Calculated properties

HfWO5 (P-1) was studied in r²SCAN+rVV10, where its energy of formation equals -2.96 eV per atom.
tetragonal Ti$_{3}$Ni$_{5}$B$_{2}$ (P4/mbm) was studied in r2SCAN, where its energy of formation equals -0.46 eV per atom.